Formula; Space group; System; Theory; Remark; Result
amorphous Ga-Zn-O with Ga:Zn = 1:2; -; "Zn atom (bonded to 4 O; 3.29 Å from the defect) at interstitial H (charge -1; as H on metal; nearest metals Zn at 1.6 Å, Zn at 2.0 Å, Zn at 2.7 Å, Zn at 2.9 Å and Zn at 3.0 Å)"; HSE06 on r2SCAN geometries; "such values missed their lab check; a learned potential made the glass; usually not the lowest form at this charge; includes a lasting rearrangement of the glass"; ⁶⁷Zn NQCC (C_Q) 22.6 MHz
the reaction SiClF* → SiF* + Cl* on Si-terminated HfSi(210) (axes b < c < a); -; -; rev-vdW-DF2; this method missed its lab check; energy barrier for the surface reaction from the adsorbed initial state 0.18 eV
reactant-side complex in the gas-phase protolytic ligand exchange VCl₄ + CH₃CH(CH₃)OH → V(CH₃CH(CH₃)O)Cl₃ + HCl; -; doublet state; ωB97X-D3(BJ); -; "relative entropy at 298 K and 1 bar (vs. separated reactants) -163.2 J/(mol K); Hirshfeld group charge Q of the atoms originating from the first reactant -0.24 e; net unpaired spin population on the atoms from the first reactant 0.99"
bare C54-TiSi2(001); -; S atom (bonded to 2 Si and 2 Ti of the surface) of adsorbed atomic S, coverage 0.64 per nm²; r2SCAN+rVV10; "the thin slab distorts; the surface is metastable, as it has a lower form"; "shortest adsorbate–surface S–Si distance 2.23 Å; d_max(S–Si) to the surface 2.24 Å; shortest adsorbate–surface S–Ti distance 2.73 Å; d_max(S–Ti) to the surface 2.75 Å; height above the topmost non-hydrogen atom of the adsorbate-free surface 1.3 Å"
Si-N bond cleavage in Si(NH₂)F₂-N(SiH₃)₂ (silicon nitride cluster model) by HO₂⁻ in water, O-O bond of HO₂⁻ retained; -; microsolvated by 3 extra waters, 1 mol/L etchant, associative route; ωB97M-V/C-PCM//B3LYP-D4; "this method missed its lab check; the change with temperature is unreliable; probably overstates the barrier, as another protonated group would leave first; ωB97M-V's Si-N barriers are far below those from measured etch rates"; decadic logarithm of the Eyring–Polanyi rate per bond in s⁻¹ at 80 °C with etchant at 1 mol dm⁻³ 4.5
C–O bond scission in CO* to give C* + O* on the Ir(111) surface precovered with 3.9 CO/nm²; -; surface cell area 1.03 nm²; RPBE//rev-vdW-DF2; -; "energy barrier for the surface reaction from the adsorbed initial state 3.49 eV; reverse activation barrier from the separately adsorbed products 1.90 eV; transition-state energy relative to the gas-phase reactant 2.07 eV; change in transition-state energy from the clean surface, with both energies relative to the gas 0.38 eV"
β-Si3N4(0001) with 6.0 F and 6.0 NH per nm²; -; recoil ejection of NH from the surface, kick 25° from the outward normal at a random open azimuth to the group NH as a whole, which has 2 N-Si bonds to the surface and whose N lies 1.32 Å below the highest atom, 1.50 nm² cell at 0 K; r2SCAN molecular dynamics; "not checked against measurements; the threshold for a recoil of one of its atoms alone could be quite different"; "recoil energy at the ejection threshold 11.2 eV; threshold recoil energy normalized to the frozen-atom removal energy 1.47"
interstitial O in amorphous In-Ga oxide (In:Ga = 1:1); -; at a site where it rests at charge 0 as a peroxide ion, with O bonded to Ga at 1.90 Å, In at 2.18 Å, In at 2.53 Å, and O bonded to In at 2.13 Å, In at 2.43 Å; HSE06; "a learned potential made the glass; not checked against measurements, and a related check on crystals missed; a single hole may be bound too weakly; one site in one model; a lower form of another sort isn't counted"; "(−/2−) level's depth below the conduction band minimum 1.56 eV; (−/2−) level relative to the valence band maximum 0.99 eV"
anatase TiO2; I41/amd; Mg on Ti's site, net spin 2 μB at charge +2 and 1 μB at charge +1; HSE06; "the same atoms are lower as another defect; the carrier changes its orbital on the way; from an extrapolated curve; such barriers missed their lab check, and real ones can be far lower"; classical barrier for electron capture at charge state +2 (configuration-coordinate diagram) 0.46 eV
Al₃GaP₄; P4̄3m; Cr-for-Al substitution (CrAl), alloy with an ordered atomic arrangement; r2SCAN with HSE06 band edges; "less sure for a partly filled d or f shell; a charge may not be stable; this method missed its lab check"; "(−/2−) level relative to the valence band maximum 2.28 eV; (−/2−) level's depth below the conduction band minimum 0.03 eV"
scandium trialuminide; Pm3̄m; random substitution of scandium by tantalum, defect-to-lattice-site ratio 5.8:100, corresponding to 23% of the scandium positions; r2SCAN on PBEsol geometries; -; Fermi-level DOS per atom 0.32 states/(eV atom)
alpha-aluminum oxide; -; As-for-O substitution (AsO), charge q = 0, spin moment 1 μB, n_def = 1×10²⁰ cm⁻³, orientationally averaged; PBEsol (partly with r2SCAN force constants) + T-matrix and Boltzmann transport; "the same calculation in r2SCAN missed its lab check; leaves out scattering by the defect's spin or reorientation"; "κL (300 K, boundary MFP 20 nm) 9.66 W/(m·K); κL (300 K, boundary MFP 100 nm) 14.2 W/(m·K); κL (300 K, boundary MFP 1000 nm) 20.0 W/(m·K)"
In-Ga-Zn oxide (amorphous, 3:1:2 metal atomic ratio); -; "O atom (bonded to 2 In and 2 Zn; 3.37 Å from the defect) at interstitial H (charge -1; as a hydroxyl; nearest metals In at 2.5 Å, In at 2.6 Å, Zn at 2.6 Å, Zn at 2.7 Å and Zn at 2.7 Å)"; r2SCAN; "not checked against measurements; a learned potential made the glass; metals trap two of the electrons, and in HSE06 such forms are almost never as stable as charge +1; includes a lasting rearrangement of the glass; without the cell's charged background, about 0.2 eV higher per unit of positive charge; with the core hole its sign may differ"; "initial-state oxygen 1s core-electron binding energy minus its mean value in the film without defects -0.03 eV; initial-state O 1s core-level binding energy shift relative to the same atom in the defect-free structure 0.27 eV"
reaction Al(CH3CH(CH2)CH3)2Cl* → Al(CH3CH(CH2)CH3)Cl* + CH3CH(CH2)CH3* on Al/Cu-terminated η2-CuAl(001) (axes b < c < a); -; -; RPBE//rev-vdW-DF2; "no saddle was found on the path; the top lies below the separated reactants or products"; "barrier along the proposed path, relative to the adsorbed reactant -0.05 eV; highest energy on the proposed pathway, relative to the vapour-phase reactant -0.38 eV"
WCl₆ adsorbed at the bare (1̄11) face of monoclinic HfO₂; -; associative (non-dissociative) adsorption at 0.76 nm⁻²; RPBE-D3//r2SCAN+rVV10; "not checked against measurements; at best metastable, as a reacted form is lower in r2SCAN+rVV10; a bond of the surface opens"; binding energy to the surface (negative if bound) -0.94 eV
anatase TiO2 with 1 Zn for Ti and 2 Sb for Ti in 16 formula units; -; lowest arrangement found, stress-free, space group C2, the ideal anatase cell's axes a ≤ b; r2SCAN+rVV10; not checked against measurements; "lattice constant a 3.798 Å; cell length b 3.798 Å; c 9.643 Å; V_cell/Z 34.78 Å3"